First-principles data

willemite-II silicon nitride, substitutional S impurity at the N site (SN), 1-in-16 replacement by DFT (PBEsol) → lattice parameter a 6.553 angstrom, ⟨d_NN⟩ (dopant site, 3-fold coordination) 2.125 angstrom, ΔV_atom/V_atom 4.503 %
Ga₅P₂As₃ in Imm2, no. 44, (100) slab, slab thickness = 5.9 Å by HSE06@PBE → ionization potential (IP) 5.57 eV
2H-copper gallium oxide, (11-20) slab, slab thickness = 7.6 Å by DFT (PBE) → ionization potential (IP) 4.77 eV
MoHfW₂S₄Se₄ in Pm, no. 6, sheet, 2L by PBE+D3(BJ) (remark: doubtful) → WF 5.60 eV
MoGeSi in I4mm, no. 107 by MACE-MPA-0 (machine-learned potential) → average volume per atom 14.5 A^3/atom
Y₄PN₃ in Pm-3m, no. 221 by DFT (PBE) → Debye characteristic temperature from elastic data 546.2 K
HgCdSTe in P3m1, no. 156, (11-20) slab, slab thickness = 4.5 Å by DFT (PBE) → calculated minimum direct band gap 1.786 eV
AlSc₂N₃ in Cmc2₁, no. 36, (100) slab, slab thickness = 10.6 Å by PET-OMat-S (machine-learned potential) → γ_surf 1.39 J/m2